Calculated properties

Within PBEsol, AlGaMgSe2Te2 in P1, No. 1 is found to have a heat of formation of -0.66 eV/atom.
InRbSe in P21/m, No. 11 was studied in PBEsol, where its lattice parameter a equals 4.061 Å, its b-axis length equals 5.354 Å, its lattice parameter c equals 9.308 Å, its mass per unit volume equals 4.695 g cm⁻³, its ⟨d_NN⟩ equals 2.976 Å and its avg. distance from Rb to its 14 NNs equals 3.854 Å.
ordered Al0.2Ga0.8P0.8Sb0.2 in R3m, No. 160 was studied in PBEsol, where its calculated bandgap equals 0.00 eV.
Within PET-OMat-S+D3(BJ) (machine-learned potential), MgZnSeS in Pna21 is found to have a ΔE_mix vs. Pna21 MgZnS2 and Pna21 MgZnSe2 of -0.139 meV atom⁻¹.
Within HSE06+D3(BJ), HfPt2S10Ta2 in C2/m, No. 12 (-0.75% (100) biaxial strain) is found to have an average DOS within approximately ±0.4 eV of the Fermi level of 0.218 states/eV per atom, a strain energy per atom of 1.060 meV atom⁻¹ and a direction-averaged in-plane stress σ_ip (positive for tension) of -1.235 GPa.
Within LDA+SOC, TiTaAlC in P-3m1 is found to have an average DOS within approximately ±0.2 eV of the Fermi level of 0.289 states/eV per atom.
Within LC-ωPBE, ordered FrTlI1.5Br0.5 in Pm, No. 6 (-1% [001] uniaxial strain) is found to have a calculated bandgap of 8.27 eV.
ordered Mg0.25Zn0.75GeO3 in C2, No. 5 was studied in GW (G0W0@r²SCAN), where its calculated bandgap equals 4.71 eV.
CSn2 in I-4m2, No. 119 was studied in WC, where its average DOS within approximately ±0.2 eV of the Fermi level equals 0.367 states/eV per atom.
InPtTiZn in F-43m, No. 216 was studied in HSE06, where its elastic constant C44 equals 61.19 GPa and its Poisson's ratio (Hill) equals 0.406.
Cu2HfS2Te2Zn in Fmm2, No. 42 (under 4 GPa pressure) was studied in r²SCAN, where its atomic volume equals 22.3 Å^3/atom.
manganese disilicide in P6422, No. 181 was studied in HISS (remark: doubtful), where its bulk elastic modulus equals 76 GPa.